{"compound": "monoclinic RuAsTe", "space_group": "P21/c", "method": "PET-OMat-S+D3(BJ) (machine-learned potential)", "atomic volume [Å³ per atom]": 19.5}
{"compound": "Mo2Pt3Ag3", "space_group": "Amm2", "method": "r²SCAN+SOC", "computed E_g [eV]": 0.00}
{"compound": "Mg2Cd3S5", "space_group": "R3m", "system": "at 2 GPa", "method": "DD-r²SCANH", "computed direct gap E_g,dir [eV]": 3.509}
{"compound": "cubic Sc3InS", "space_group": "Pm-3m", "method": "PET-MAD-S 1.6 (machine-learned potential)", "remark": "without LO-TO splitting", "top zone-centre optical mode [cm-1]": 496}
{"compound": "orthorhombic Ir5Al3", "space_group": "Cmmm", "method": "WC", "computed E_g [eV]": 0.00}
{"compound": "trigonal Hf2As2Se", "space_group": "P-3m1", "method": "PET-MAD-S 1.6 (machine-learned potential)", "remark": "without LO-TO splitting", "top zone-centre optical mode [cm-1]": 224}
{"compound": "rhombohedral Y2IrNi3", "space_group": "R-3m", "method": "r2SCAN", "atomic volume [Å³ per atom]": 15.8}
{"compound": "tetragonal Rb2AgTeH", "space_group": "P4/mmm", "method": "LDA", "atomic volume [Å³ per atom]": 27.2}
{"compound": "Hf2Zr2CN3", "space_group": "Pmmm", "method": "rev-vdW-DF2", "DOS within ~0.2 eV of E_F [states/eV per atom]": 0.301}
{"compound": "orthorhombic Al3GaC2O2", "space_group": "Fmm2", "method": "PBEsol", "remark": "doubtful", "hole conductivity effective mass (directional harmonic mean) [m_e]": 0.698}
{"compound": "hexagonal Ti4CuAl5", "space_group": "P-6m2", "method": "EAM (force field)", "G_Hill [GPa]": 26.70, "VRH Young's modulus [GPa]": 71.46, "elastic modulus C11 [GPa]": 123.0, "elastic modulus C12 [GPa]": 65.00, "elastic modulus C13 [GPa]": 40.71, "elastic modulus C33 [GPa]": 124.8}
{"compound": "tetragonal Y4Rh3Pd", "space_group": "P4/mmm", "method": "HSE06", "bulk modulus K [GPa]": 110}